Calculated properties

- AsFI2 (space group Cm): DD-RSH-CAM calculated band gap E_g 2.8 eV
- LaGe2BiO6 (space group R-3), on the lattice of LaSn2BiO6: DFT-PBEsol calculated band gap E_g 1.2 eV
- Ag2SiSe3 (space group Cmc21): DFT-PBEsol lowest optical phonon frequency at Γ (imaginary shown as negative) 23.34 cm⁻¹
- Ga3Al2P4As (space group R3m, #160): MS1 effective mass of electrons 0.37 m0
- Ta2NbW2V4 (space group C2/m): DFT-PBEsol electronic density of states near the Fermi level (within about 0.2 eV) 1.257 states/eV per atom
- Hf2SnV2Se10 (space group P-3m1, #164): r²SCAN+rVV10 E_f -1.0 eV/atom
- GaAl4N2As3 (space group I-4m2, #119), at 6 GPa: r²SCAN+D3(BJ) cell volume per atom 16 Å^3/atom
- LaNiO6Br (space group P312, #149): LDA+U (remark: not the ground state) calculated band gap E_g 1.3 eV